1. bulk AlN (P63mc) in which tellurium occupies 6.25% of the nitrogen positions (impurity density 3.0×10²¹ cm⁻³), periodic neutral impurities, r2SCAN lattice of the undoped host, spin-orbit coupling neglected: HSE06 on r2SCAN geometries (remark: not checked against measurements; the structure may be peculiar to so small a cell) computed mean energy of the second-lowest minority-spin impurity band in the gap (above the valence band edge) 0.90 eV, computed bottom of the second-lowest minority-spin impurity band in the gap (above the valence band edge) 0.17 eV, computed top of the second-lowest minority-spin impurity band in the gap (above the valence band edge) 1.43 eV, filling of the second-lowest minority-spin impurity band in the gap 100 %, share on Te of the second-lowest minority-spin impurity band in the gap 48 %, share on Te's neighbors of the second-lowest minority-spin impurity band in the gap 10 %
2. Tl-doped 4H-SiC (P6₃mc, 3.0×10²¹ cm⁻³, 6.25% of Si sites substituted), periodic neutral impurity centers of 3m symmetry, hexagonal site with a first shell of 4 C, pristine r2SCAN lattice vectors, non-SOC calculation: LAK on r2SCAN geometries (remark: not checked against measurements; another form is close in energy, and other methods may prefer it; its carriers are neither clearly free nor bound; the valence band edge is ill-defined) computed mean energy of the second-lowest minority-spin impurity band in the gap (above the valence band edge) 0.67 eV, computed bottom of the second-lowest minority-spin impurity band in the gap (above the valence band edge) 0.05 eV, computed top of the second-lowest minority-spin impurity band in the gap (above the valence band edge) 1.07 eV, filling of the second-lowest minority-spin impurity band in the gap 37 %, share on Tl of the second-lowest minority-spin impurity band in the gap 22 %, share on Tl's neighbors of the second-lowest minority-spin impurity band in the gap 55 %